InGaZnO4 (space group P2/m), Os on Ga's site, Ga and Zn ordered in rows, charge +2, spin 1/2, about Cs symmetry, nucleus: Os with 5 O at 1.82 to 2.06 Å, part of the defect and with the most spin / PBEsol on HSE06 geometries (remark: transition-metal guests' couplings missed their lab check; the orbital term is left out, and may be large; the isotropic part lacks core polarization) / axial ¹⁸⁹Os hyperfine coupling b (A∥ = a + 2b): -74.9 MHz
H₂O on α-SiO₂(0001) (quartz) with 9.7 F/nm², molecularly adsorbed at 0.70 per nm² / r²SCAN+rVV10 (remark: not checked against measurements) / adsorption energy (negative if bound): -0.36 eV